{"formula": "Co2 Se3 Ti1", "sg": "P2_1/m, no. 11", "case": "atomically thin sheet, 1-layer", "xc": "r2SCAN", "vacuum work function [eV]": 5.01}
{"formula": "Al2 B2 Fe3", "sg": "Cmmm, no. 65", "case": "(1 0 0) face, 7.2-Å-thick slab", "xc": "PBEsol", "vacuum work function [eV]": 4.55}
{"formula": "Ir5 Ti6", "sg": "Cmmm, no. 65", "case": "(0 1 0) face, 12.7-Å-thick slab", "xc": "r2SCAN", "vacuum work function [eV]": 4.35}
{"formula": "EuCuGa3", "sg": "I4mm", "case": "(100) surface, 6.3 Å film", "xc": "HSE06", "remark": "not the ground state; doubtful", "vacuum work function [eV]": 3.93}